First-principles data

- Ca2LaAgF8 in I4/mmm: DFT-HSE06 magnetization M 0.00 Bohr magnetons per atom
- Pb1 Se2 in I4/mcm, tetragonal: DFT-PBEsol bulk modulus B0 54 GPa
- Na2Zn2S3 in P21/c: r2SCAN+rVV10 mass per unit volume 3.09 g/cm^3, energy above the lowest-energy combination of other phases 61 meV per atom, E_coh per atom 3.19 eV atom⁻¹
- C1 Pt1 Ti3 in Cmcm, orthorhombic, (130) face: DFT-r2SCAN specific surface energy 2.00 J m⁻²
- CuPt-ordered InGaP₂: the study of doping limits (r2SCAN, against HSE06's band edges) n-type doping limit (E_CBM − EF) -0.52 eV, p-type doping limit above the VBM -0.48 eV, larger of the doping-limit offsets EC − E_lim(n) and E_lim(p) − EV -0.48 eV
- Be2 Se1 Te1 in I4̄2d, tetragonal: DFT-HSE06 computed bandgap energy 2.94 eV
- Cd1 Ge2 Mg1 P4 in I4̄, tetragonal, (110) face: DFT-r2SCAN specific surface energy 0.78 J m⁻²
- Ho1 Na1 O2 in C2/c, monoclinic: DFT-HSE06 (remark: 4f levels left out) computed minimum vertical gap between the valence and conduction bands 5.95 eV
- Ag3 Ba1 Ca1 in Cmcm, orthorhombic: r2SCAN+rVV10 ΔHf -0.25 eV atom⁻¹
- Ge1 H2 N1 Na3 O3 in P1̄, triclinic: DFT-r2SCAN mass per unit volume 3.01 g/cm^3, energy above the lowest-energy combination of other phases 14 meV per atom, E_coh per atom 3.87 eV atom⁻¹
- Li1 Mg6 O8 Sc1 in P4/mmm, tetragonal: DFT-r2SCAN ΔE for the lowest-energy site swap of two unlike atoms -0.02 eV
- B4 Ca1 Re1 in Pbam, orthorhombic: DFT-r2SCAN bulk modulus B0 210 GPa
- F16 Mn7 in P1̄, triclinic: r2SCAN+U, with faces that a learned potential relaxed and DFT didn't E_form of a 5 nm particle from MLFF-relaxed slabs not re-relaxed in DFT -2.814 eV atom⁻¹
- ScTaO4 in Cmmm: DFT-HSE06 computed bandgap energy 4.20 eV
- CaIn2O4 in Fd-3m: DFT-HSE06 computed minimum vertical gap between the valence and conduction bands 3.58 eV, computed band-gap energy (incl. SOC) 3.58 eV, mass per unit volume 5.57 g/cm^3, energy above the lowest-energy combination of other phases -21 meV per atom; vs measured: CaIn2O4 (Pnma): band gap = 3.2 eV (powder, approximate, RuO2-loaded photocatalyst)
- Cd2 Si1 Te4 in I4̄2m, tetragonal, (101) face: DFT-r2SCAN specific surface energy 0.22 J m⁻²